Calculated properties

gaseous Ru(CO)(PMe3), name: carbonyl(trimethylphosphine)ruthenium by binary-encounter-Bethe (BEB) theory on G0W0 levels//ωB97X-D3(BJ) (remark: not checked against measurements; a ground state's spin is unsure) -> total electron-impact ionization cross section at the peak 26.5 Å², electron energy at the peak of the ionisation cross section 68 eV
Ge(100)-(2×1), with one SH and one H on each dimer, and every SH on the same side of the row, etch step (*Ge)2(*GeH)Ge(SH) + HF(g) → (*Ge)2(*GeH)GeF + H2S(g) (HF replacing SH), at the Ge that starts bonded to S at 2.27, Ge at 2.45, Ge at 2.46 and Ge at 2.51 Å, whose 2.27 Å bond breaks, 1.28 nm² cell by HSE06-D3(BJ)//r2SCAN+rVV10 with a CCSD(T) cluster correction (remark: not checked against measurements) -> ΔE_ads prior to reaction (< 0 when bound) -0.36 eV, energy of the separated products relative to the separated reactants 0.26 eV, E(adsorbed products) − E(separated reactants) -0.02 eV, desorption energy of the gas-phase product 0.28 eV
amorphous gallium-zinc oxide (5:1 Ga:Zn), O atom (bonded to 1 Ga and 2 Zn; 3.09 Å from the defect) at an O vacancy holding one H (charge -1; as H on metal; the missing O was bonded to 2 Ga and 1 Zn; nearest metals Ga at 1.4 Å, Ga at 1.8 Å, Zn at 2.8 Å, Ga at 3.2 Å and Ga at 3.3 Å) by LAK on r2SCAN geometries (remark: such values missed their lab check; a learned potential made the glass; metals trap two of the electrons) -> ¹⁷O C_Q 4.90 MHz
freestanding HfO2 membrane with (001) faces and 6 cation layers, derived from the monoclinic P21/c polymorph, 2×1 cell, bare, doped with 2 Sm for Hf and 1 O vacancy per 53 Å² cell, dopants in the second cation layer by r2SCAN+rVV10 (remark: not checked against measurements; includes a move of the O vacancy to the surface) -> average effective coordination number (ECN) of samarium atoms 5.85, mean Sm bond distance 2.289 angstrom, mean Bader charge qB of samarium 2.12 e, nearest-neighbor Sm–Sm distance 3.45 angstrom, minimum Sm–oxygen vacancy separation 3.98 angstrom, average change in the vectors between bonded atoms far from any dopant 0.04 angstrom